First-principles data

Task: estimate the HSE result for a Hf atom (bonded to 6 O at 2.07 to 2.32 Å; 1.9 Å from the defect's centre; 1.4 Å into the orthorhombic Hf0.5Zr0.5O2 from the interface) at an O vacancy (charge 0; 0.4 Å into the orthorhombic Hf0.5Zr0.5O2 from the interface) in a stack of orthorhombic Hf0.5Zr0.5O2(100) film on an amorphous SiO2 substrate (remark: one small model of the interface; the alloy is an ordered stand-in).
Answer: IAO atomic charge of hafnium in the electronic ground state 1.27 e

Task: estimate the HSE06 on HSE06+D3(BJ) geometries result for a Hf atom (bonded to 5 O at 2.00 to 2.08 Å and 1 Se at 3.15 Å; 1.6 Å into the amorphous HfO2 from the interface) in a stack of a-HfO2/1L-WSe2 heterostructure (remark: one small model of the interface).
Answer: IAO atomic charge of hafnium in the electronic ground state 1.49 e